Computed values

Q: What does PBEsol give for a substitutional zirconium impurity at the hafnium site in L12 Ir3Hf (site fraction 1/8)?
A: The substitution energy is 0.26 eV.

Q: What does PBEsol give for a substitutional vanadium impurity at the titanium site in NiTiSi2 (Pmmm, #47) (site fraction 1/8)?
A: The substitution energy is 0.68 eV.

Task: estimate the LDA result for a substitutional bromine impurity at the sulfur site (next to 1 Hg and 3 Zn) in ordered Hg0.5Zn0.5S (P63mc, #186) (site fraction 1/16) (remark: doubtful: it includes the strain energy of another functional's geometry).
Answer: substitution energy 0.73 eV

Task: estimate the r2SCAN+rVV10+SOC result for a substitutional antimony impurity at the tellurium site (site 1 of 2) in Pb5SSe2Te2 (Cm, #8) (site fraction 1/6) (remark: doubtful: it includes the strain energy of another functional's geometry).
Answer: substitution energy 1.37 eV

Task: estimate the PBE result for a substitutional arsenic impurity at the sulfur site (site 4 of 4) in Zn3Cd2S4Se (Cm, #8) (site fraction 1/12).
Answer: substitution energy 2.26 eV

Task: estimate the r2SCAN+D3(BJ)-ATM result for a substitutional oxygen impurity at the carbon site (next to 2 Hf and 4 Ta) in Ta3HfC4 (Pm-3m, #221) (site fraction 1/16) (remark: doubtful).
Answer: substitution energy -3.01 eV

Task: estimate the PET-OMat-S (machine-learned potential) result for a substitutional cadmium impurity at the gallium site in GaIn2ScO6 (R3, #146) (site fraction 1/4).
Answer: substitution energy 2.85 eV

Q: What does PBE give for a substitutional fluorine impurity at the nitrogen site in MoTaN (P4/nmm, #129) (site fraction 1/8)?
A: The substitution energy is 1.53 eV.

Q: What does AM05 give for a substitutional silver impurity at the cobalt site in CaF2-type cobalt disilicide (site fraction 1/8) (remark: doubtful: it includes the strain energy of another functional's geometry)?
A: The substitution energy is 2.99 eV.

Task: estimate the PET-OMat-S (machine-learned potential) result for a substitutional platinum impurity at the gold site in AuPd6Fe (P4/mmm, #123) (site fraction 1/4).
Answer: substitution energy 0.18 eV

Q: What does MACE-MPA-0 (machine-learned potential) give for a substitutional arsenic impurity at the carbon site (next to 4 Si) in NbSiC2 (P3m1, #156) (site fraction 1/16)?
A: The substitution energy is 1.30 eV.

Task: estimate the PBEsol result for Mo substituting for Ti in ZrTi4N5 (I4/m) (1 in 16).
Answer: substitution energy 2.95 eV

Q: What does LDA give for a substitutional antimony impurity at the magnesium site in ordered Mg0.5Zn0.5O (P4/mmm, #123) (site fraction 1/8) (remark: doubtful: it includes the strain energy of another functional's geometry)?
A: The substitution energy is 7.22 eV.

Task: estimate the r2SCAN result for Cd substituting for Cu in Pt3CuAl4 (R3) (1 in 4).
Answer: substitution energy 1.35 eV

Q: What does LDA give for a substitutional lead impurity at the zirconium site in ordered Hf0.5Zr0.5N (R-3m, #166) (site fraction 1/7) (remark: doubtful: it includes the strain energy of another functional's geometry)?
A: The substitution energy is 7.18 eV.

Task: estimate the PBEsol result for a substitutional iron impurity at the manganese site in MnMgO2 (C2/m, #12) (site fraction 1/8).
Answer: substitution energy 0.92 eV

Task: estimate the PBEsol result for In substituting for Cd in wurtzite CdS (P63mc) (1 in 18) (remark: doubtful: it includes the strain energy of another functional's geometry).
Answer: substitution energy 0.80 eV

Q: What does PET-OMAD-S (machine-learned potential) give for a substitutional germanium impurity at the aluminum site (next to 6 Al, 3 Nb and 3 Ti) in Al2Nb3TiC2 (P3m1, #156) (site fraction 1/8)?
A: The substitution energy is -0.34 eV.

Task: estimate the r2SCAN result for a substitutional germanium impurity at the phosphorus site (site 1 of 5) in Ga6P5As (P3m1, #156) (site fraction 1/15) (remark: doubtful: it includes the strain energy of another functional's geometry).
Answer: substitution energy 1.78 eV

Task: estimate the r2SCAN result for a substitutional niobium impurity at the tantalum site in TaSiC2 (P3m1, #156) (site fraction 1/9).
Answer: substitution energy 0.12 eV

Q: What does PBE+D3(BJ) give for a substitutional antimony impurity at the tungsten site (site 2 of 2) in W2NbTaS8 (Pmm2, #25) (site fraction 1/4)?
A: The substitution energy is 4.05 eV.

Task: estimate the PBE+D3 result for a substitutional phosphorus impurity at the tellurium site in ordered ZnTe0.25Se0.75 (P-43m, #215) (site fraction 1/4) (remark: doubtful: it includes the strain energy of another functional's geometry).
Answer: substitution energy 0.91 eV

Task: estimate the MACE-MPA-0 (machine-learned potential) result for Nb substituting for Zr in ZrWC2 (R-3m) (1 in 7).
Answer: substitution energy 0.96 eV

Q: What does PBE give for a substitutional bismuth impurity at the zirconium site in t-zirconium(IV) oxide (site fraction 1/8) (remark: doubtful: it includes the strain energy of another functional's geometry)?
A: The substitution energy is 7.92 eV.